First-principles data

a (001)-oriented MnP-type nickel monosilicide surface (Pnma) (13.8 Å film) was studied in DFT-PBE (remark: doubtful: it includes the strain energy of another functional's geometry), where its surface energy equals 1.88 J/m².